| formula | system | theory | remark | result |
|---|---|---|---|---|
| Cl atom loss from gas-phase SnCl$_3$(OSiH$_3$)⁻ to give SnCl$_2$(OSiH$_3$)⁻ | - | ωB97M-V//ωB97X-D3(BJ) | not checked against measurements | dissociation energy at 0 K 1.94 eV |
| bare Ru(0001) slab | reaction Ru(dmbd)(CO)3 → Ru(dmbd)(CO)3* (between the inhibitors; Ru(dmbd)(CO)3 = tricarbonyl(2,3-dimethylbutadiene)ruthenium) at a full inhibitor layer of pyridine (bound by pyridine → pyridine*; 2.5 per nm²), surface cell area 1.57 nm² | optB88-vdW//r2SCAN+rVV10 | not checked against measurements; other bonds change too; the inhibitors move aside, over an unknown barrier | reaction energy (from the separated reactants to the adsorbed products) -2.31 eV |